Computed values

According to r2SCAN, Se on S's site in 2H-WS2 in P63/mmc (2H polytype, at the measured lattice, charge 0, atom: S with 3 W at 2.40 Å, 3.4 Å from the defect) has a ground-state partial charge on sulfur from Bader analysis of -0.69 e and a S Bader charge variation ΔQ with respect to the perfect lattice of -0.01 e. According to HSE06 on r²SCAN+rVV10 geometries, monolayer SnTe in the SnS structure (at -2% strain along the armchair axis with the other axis held, in a form with no polar shift, on the polar form's lattice) (remark: not checked against measurements; rough at this method's coarser settings) has an energy difference ΔE relative to the polar phase of 4.82 meV per 4-atom cell. At the HSE06 level, an As substitutional on Al in YAG (Y$_3$Al$_5$O$_{12}$) in Ia$\bar{3}$d (Wyckoff 16a site, 6-fold coordinated by O, mean neighbour distance 1.92 Å) (remark: the host's gap may be too narrow) shows a (2+/0) transition level above the valence band of 3.61 eV and a (2+/0) transition level below the conduction band of 2.68 eV. At the r²SCAN-D4/SMD//B3LYP-D4 with 12 explicit outer waters level, the aqueous equilibrium [Hf(C2H5NO2)(OH)4(H2O)] ⇌ [Hf(C2H4NO2)(OH)4]⁻ + H2O + H⁺ (ligand, in any protonation state: glycinate) (remark: the same calculation in ωB97M-V/SMD missed its lab check; the method's mean absolute error on like measurements is 2.6 log units) shows an acid ionization constant (pK_a) at 25 °C of 5.5. According to optB88-vdW//r²SCAN+rVV10, the reaction [C5H7O2]* + Ru(PhEt)(Et-chd) → [C5H7O2]Ru(PhEt)* + Et-chd (Ru(PhEt)(Et-chd) = (1-ethyl-1,4-cyclohexadiene)(ethylbenzene)ruthenium) at a full inhibitor layer of acetylacetone (enol) (bound by Hacac + NH2* → C5H7O2* + NH3; 3.4 per nm²) on amorphous Si$_3$N$_4$, surface groups: 4.3 NH$_2$/nm² + 4.3 NH/nm² (A = 1.16 nm² per cell) (remark: not checked against measurements; from a constrained structure, not a true saddle; its edge-sharing tetrahedra may be unusually reactive; one patch of a glass that a learned potential made; the products lie above the transition state; the slab has a lower form) has a transition-state level, with the zero of energy at the separated reactants of 0.97 eV. At the r²SCAN-D4//ωB97X-D3(BJ) level, SnH(OH)2⁻ formation by electron attachment to gas-phase SnH2(OH)2 with loss of a neutral hydrogen atom (remark: not checked against measurements) shows a reaction threshold energy from thermochemistry at 0 K of 0.66 eV. At the harmonic transition-state theory on r²SCAN+rVV10//rev-vdW-DF2 level, CH$_3$OH* decomposition to CH$_2$OH* + H* on the Si termination of C49-TiSi$_2$(021) in the a < c < b cell setting (remark: the same calculation in rev-vdW-DF2 missed its lab check on barriers) shows a log10 k$_{fwd}$ (s⁻¹) at 200 °C of -0.3, a log10 k$_{fwd}$ (s⁻¹) at 300 °C of 1.7, a log10 k$_{fwd}$ (s⁻¹) at 400 °C of 3.2, a log₁₀(k_−1/s⁻¹), reverse step, per site with θ = 1 for each reacting adsorbate, T = 300 °C of -4.3 and a log10 of the reaction probability per gas-surface collision at 300 °C of -9.6. According to r²SCAN+rVV10, a (101) superlattice of rutile TiO2 and SnO2 (2 and 1 cation planes in turn, stress-free, space group P21/c) (remark: not checked against measurements; the rutile cell can't hold a distortion that may lower it) has an O contribution to the valence band maximum of 0.99, a normalized projection of the CBM onto Ti atoms of 0.85 and a normalized projection of the CBM onto O atoms of 0.11. According to ωB97X-D3(BJ), gaseous Zn(OSiMe3)2 (name: bis(trimethylsiloxo)zinc) has a Hirshfeld partial charge on zinc of 0.68 e and a Hirshfeld charge on each trimethylsiloxo ligand of -0.34 e. According to r²SCAN+rVV10, a free-standing ZrO$_2$ slab (parent phase: tetragonal P42/nmc, orientation: (110), cation layers: 6) (orientation given for a 3.6 × 3.6 × 5.2 Å bulk cell, each surface carrying 2 adsorbed H$_2$O per 26 Å²) (remark: not checked against measurements) has an avg. bond length (cation layer no. 1 from the surface, top/bottom avg.) of 2.200 Å, an avg. bond length (cation layer no. 2 from the surface, top/bottom avg.) of 2.137 Å and an avg. bond length (cation layer no. 3 from the surface, top/bottom avg.) of 2.161 Å. At the LAK on r²SCAN geometries level, a Ga atom (neighbours O at 1.85, 1.85, 1.89 and 2.19 Å; H at 1.69 Å; nearest metal Ga at 2.96 Å; 1.69 Å from the defect) at an O vacancy holding one H (charge 0; as H on metal; the missing O was bonded to 3 Ga; nearest metals Ga at 1.9 Å, Ga at 1.9 Å, Ga at 2.0 Å, Ga at 3.1 Å and Ga at 3.6 Å) in amorphous In-Ga mixed oxide with a molar In-to-Ga ratio of 1:5 (remark: not checked against measurements; a learned potential made the glass; the isotropic part lacks core polarization; this form is never the stable one in HSE06) shows a ⁶⁹Ga Fermi-contact hyperfine constant of 146 MHz, a smallest-magnitude principal value of the ⁶⁹Ga hyperfine tensor of 138 MHz, an intermediate-magnitude principal value of the ⁶⁹Ga hyperfine tensor of 139 MHz and a gallium-69 principal hyperfine parameter A of largest magnitude of 162 MHz. According to rev-vdW-DF2, Al(CH$_3$)$_2$I* dissociation to Al(CH$_3$)$_2$* + I* at the (111) surface of molybdenum (remark: this method missed its lab check) has a transition-state energy relative to the adsorbed reactant of 0.08 eV and a saddle-point energy with respect to the gaseous reactant of -3.44 eV. According to PBEsol, ytterbium-doped wurtzite GaN (4.17% of cation sites) (zero external stress, random alloy modelled by one Ga$_{46}$Yb$_2$N$_{48}$ SQS) (remark: not checked against measurements) has a longitudinal sound velocity v$_{33}$^D of 7.53 km/s. At the HSE06 level, an Al atom (bonded to 6 O at 1.88 to 2.13 Å; 4.5 Å into the amorphous Al2O3 from the interface) in a stack of o-Hf$_{0.5}$Zr$_{0.5}$O$_2$(100) on a-Al$_2$O$_3$ (remark: one small model of the interface; the alloy is an ordered stand-in) shows an IAO partial charge on Al in the ground state of 1.28 e. According to RPBE ΔSCF on r²SCAN+rVV10 geometries, a C atom (bonded to 2 O and C, and to Si of the surface) of intact adsorbed CF3COOH on adsorbate-free (111) surface of CoSi$_2$ with Si/Co/Si as its top three atomic layers (at a coverage of 0.91/nm²) (remark: not checked against measurements; at best metastable, as a reacted form is lower) has a C 1s CLS (reference: C bonded to 2 O and C in CF$_3$COOH gas, adsorbate-free surface WF added) of -3.84 eV. At the HISS level, N on O's site in amorphous In2O3 (at an O site originally bonded to In at 2.17 Å, In at 2.18 Å, In at 2.29 Å, In at 2.37 Å) (remark: a learned potential made the glass; not checked against measurements, and a related check on crystals missed; a single hole may be bound too weakly; one site in one model) shows a defect correlation energy U_eff of 0.44 eV. At the TASK on r²SCAN geometries level, GaN (P63mc) with Ge on 6.25% of the Ga sites (2.7×10²¹ cm⁻³) (periodic array of neutral dopants, at the undoped r2SCAN lattice, no spin-orbit coupling) (remark: the same calculation in HSE06 missed its lab check) shows an electron conductivity effective mass of 0.601 m_e and a ħω_p of 2.51 eV. At the r²SCAN-D4//PBE0-D3(BJ) level, the gas-phase reaction Bi(SiMe3)Cl2 → BiCl2 + SiMe3 (remark: not checked against measurements) shows a bond dissociation enthalpy at 298 K of 208.5 kJ mol⁻¹. According to r²SCAN+rVV10, Al-Ta co-doped m-Hf$_{0.5}$Zr$_{0.5}$O$_2$ (P21/c), 3.12 cat% Al and 3.12 cat% Ta (zero external stress, random alloy modelled by one Hf$_{15}$Zr$_{15}$AlTaO$_{64}$ SQS) (remark: not checked against measurements) has a bulk modulus (Voigt–Reuss–Hill average) of 185 GPa and an isotropic aggregate shear modulus, (G$_V$ + G$_R$)/2 of 96 GPa. At the RPBE//r²SCAN+rVV10 level, the etch step SF6(g) → 3 F (each on 1 Al) + SF3 (near the surface, with no covalent bond to it), where the SF3 is held as a cation (SF6 breaking its S-F bond) on Al (111) surface, no adsorbates (surface area of 1.10 nm² per cell) (remark: not checked against measurements; a structure isn't fully relaxed) shows a ΔE‡ relative to the adsorbed state of 0.13 eV, a relative energy of the transition state, with the separated reactants as zero of 0.20 eV, a reverse activation energy of 4.56 eV and an overall activation barrier (maximum energy increase from any state to a subsequent one) of 0.20 eV. According to r²SCAN with HSE06 band edges, Mn on Si's site in 3C-SiC in F-43m (remark: such peaks were too low in GaN; this method missed its lab check on levels) has a peak emission energy E$_{em}$ for hole capture at charge 0 (if radiative) of 1.23 eV. At the r2SCAN level, a Zn atom (bonded to 4 O; 2.80 Å from the defect) at interstitial H (charge +1; as a hydroxyl; nearest metals Zn at 2.4 Å, In at 2.6 Å, Zn at 2.6 Å, Zn at 2.8 Å and In at 2.9 Å) in a-InGaZnO$_4$ (low density, 5.24 g/cc) (remark: not checked against measurements; a learned potential made the glass; without the cell's charged background, about 0.2 eV higher per unit of positive charge; with the core hole its sign may differ) shows an initial-state Zn 1s core-level binding energy shift relative to the Zn average in the defect-free film of 0.08 eV and an initial-state contribution to the Zn 1s binding energy shift, referenced to the same atom with no defect present of 0.17 eV. At the r2SCAN level, the Al adatom on a D0_22-structured Al$_3$Nb(110) slab terminated by Al atoms (ideal surface with the energetically preferred termination) (remark: not checked against measurements) shows an effective attempt frequency ν* (Vineyard) for migration across [$\bar{1}$10] of 7.5 THz and an absolute value of the imaginary vibrational frequency at the transition state, across [$\bar{1}$10] of 1.6 THz. At the transition-state theory on r²SCAN+rVV10 level, methoxo(methyl)bis(methylcyclopentadienyl)hafnium adsorbed on a full inhibitor layer of butanethiol (bound by BuSH + OH* → C4H9S* + H2O; 3.3 per nm²) on amorphous HfO2 with 6.7 OH per nm² (1.19 nm² cell, gas at 10 Pa) (remark: not checked against measurements; one patch of a glass that a learned potential made; with estimated vibrations) shows a log10 of the equilibrium site occupancy (fraction of sites) by the intact molecule at 250 °C, neglecting reactions of -5.7. According to r2SCAN, Al replacing Ga, plus added H, near the interface of an amorphous HfO$_2$ layer on amorphous InGa$_3$Zn$_2$O$_8$ (3.0 Å deep in a-InGa$_3$Zn$_2$O$_8$, measured from interface 1) (remark: one site in one model; not checked against measurements) has an E$_b$(H) referenced to H interstitial 4.9 Å inside a-InGa$_3$Zn$_2$O$_8$, bound > 0, E$_F$ = E$_V$ of a-InGa$_3$Zn$_2$O$_8$ of 0.10 eV, an E$_{bind}$ (> 0 if bound) relative to interstitial H 4.9 Å into amorphous InGa$_3$Zn$_2$O$_8$, E$_F$ at mid-gap (a-InGa$_3$Zn$_2$O$_8$) of 0.10 eV and an E$_B$, positive when bound, relative to interstitial H 4.9 Å deep in amorphous InGa$_3$Zn$_2$O$_8$, E$_F$ = E$_{CBM}$ of amorphous InGa$_3$Zn$_2$O$_8$ of 0.10 eV. According to r²SCAN+rVV10, the reaction 2 As (top layer) → As2(g) + a dimer vacancy (desorption of a group V dimer) at the two atoms of one dimer (bare As and bare As) on bare silicon (001) wafer surface, 2×1 reconstructed (A = 2.36 nm² per surface cell) (remark: not checked against measurements; its electronic state is in doubt; no saddle was found) has an E$_a$ of 5.37 eV. At the LAK on r²SCAN geometries level, an O atom (bonded to 3 In and 1 Zn at 1.97 to 2.20 Å) in amorphous oxide with a metal composition of In:Ga:Zn = 5:1:3 (defect-free quenched configuration #1) (remark: such values missed their lab check; a learned potential made the glass) shows a C_Q(¹⁷O) of 1.27 MHz. According to harmonic transition-state theory on optB88-vdW//rev-vdW-DF2, the reaction CH3CH2C(O)CHCHCHC* + O* → CH3CH2C(O)CHCCHC* + OH* on Ru(0001) (remark: the same calculation in rev-vdW-DF2 missed its lab check on barriers) has a log₁₀(k$_1$/s⁻¹), forward step, per site with θ = 1 for each adsorbed reactant, T = 200 °C of -2.8, a log₁₀(k$_1$/s⁻¹), forward step, per site with θ = 1 for each adsorbed reactant, T = 300 °C of -0.1, a log₁₀(k$_1$/s⁻¹), forward step, per site with θ = 1 for each adsorbed reactant, T = 400 °C of 1.9 and a log₁₀(k_−1/s⁻¹), reverse step, per site with θ = 1 for each reacting adsorbate, T = 300 °C of 3.6. At the ωB97M-V//ωB97X-D3(BJ) level, the gas-phase dissociation SiPhF3⁻ → SiF3⁻ + Ph (remark: not checked against measurements; the ion is at best metastable; a dipole-bound anion wouldn't show in this basis) shows a 0 K dissociation energy of 2.19 eV. According to ωB97M-V//PBE0-D3(BJ), the gas-phase reaction SiH3Me + NH3 → SiH2Me(NH2) + H2 has a ΔrH(298 K) of -37.4 kJ mol⁻¹, a ΔG$_{rxn}$ at 298 K and 1 bar of -34 kJ mol⁻¹, a ΔG$_{rxn}$ at 500 K and 1 bar of -33 kJ mol⁻¹ and a ΔG$_{rxn}$ at 700 K and 1 bar of -34 kJ mol⁻¹. According to transition-state theory on optB88-vdW//r²SCAN+rVV10, the reaction O-H* + Ru(C6H6)(chd) → O-Ru(C6H6)(chd·H)* (Ru(C6H6)(chd) = (benzene)(1,3-cyclohexadiene)ruthenium) on non-crystalline SiO$_2$ with 4.1 surface OH groups per square nanometer (supercell area 1.45 nm², p$_{gas}$ = 10 Pa) (remark: r2SCAN+rVV10 missed its lab check on sticking probabilities; a lower path may exist; one patch of a glass that a learned potential made; the slab has a lower form) has an Arrhenius activation energy of the reaction from the adsorbed state at 250 °C of 0.64 eV, a log10[k(250 °C)/s⁻¹] for the adsorbed precursor state reacting of 6.4, a log10 of the rate constant of the reverse reaction in s⁻¹ at 250 °C of 4.0 and a log10 of forward reaction events per site per second at 250 °C, disregarding the reverse reaction of 3.6. At the HSE06 on r²SCAN geometries level, an O atom (bonded to 3 In; 3.98 Å from the defect) at an O vacancy (charge 0; the missing O was bonded to 3 In and 1 Ga; nearest metals Ga at 1.8 Å, In at 2.0 Å, In at 2.4 Å, In at 2.5 Å and Ga at 3.5 Å) in amorphous oxide with a metal composition of In:Ga:Zn = 2:1:2 (remark: such values missed their lab check; a learned potential made the glass) shows a C_Q(¹⁷O) of 6.36 MHz.